DFT results

When a Ga atom (bonded to 4 O; 3.39 Å from the defect) at an O vacancy (charge +2; the missing O was bonded to 1 In and 2 Zn; nearest metals In at 2.3 Å, Zn at 2.5 Å, Zn at 2.8 Å, Ga at 3.2 Å and Ga at 3.4 Å) in reduced-density amorphous InGaZnO4 (ρ = 4.75 g cm⁻³) is calculated with LAK on r2SCAN geometries (remark: such values missed their lab check; a learned potential made the glass), the gallium-71 quadrupolar coupling C_Q is 24.8 MHz.